Simulation summary

Within hybrid DFT (HSE06), InAsO4 (space group Cmcm) is found to have a theoretical smallest direct gap of 3.715 eV.